{"formula": "Ag5(BF4)F4", "sg": "I-4", "xc": "r2SCAN", "∂Eg/∂p [meV/GPa]": -22.8, "theoretical derivative of the band gap with respect to ln V [eV]": 0.95, "bulk modulus B [GPa]": 41.7}
{"formula": "BiInSn2S5", "sg": "Cmc2_1", "xc": "r2SCAN+rVV10", "∂Eg/∂p [meV/GPa]": -68.6, "theoretical derivative of the band gap with respect to ln V [eV]": 1.67, "bulk modulus B [GPa]": 24.4}